Calculated properties

We ran a mean-field microkinetic model on r2SCAN+rVV10//rev-vdW-DF2 (worse than guessing on published processes) on thermal ALD of Ru on Ru(0001) from Ru(cymene)(chd), then CH3CH2I, then H2 (doses: 10 Pa for 2 s then 100 Pa for 10 s then 100 Pa for 10 s, with 5 s purges, chd: 1,3-cyclohexadiene, cymene: p-cymene) (remark: this model missed its lab check; the model has no sink for the precursor's carbon, so any that stays limits growth; no growth of Ru; that may be false, as this functional puts deposition too far uphill) and found that its net Ru growth per cycle (200 °C) is 0.0076 atoms/nm².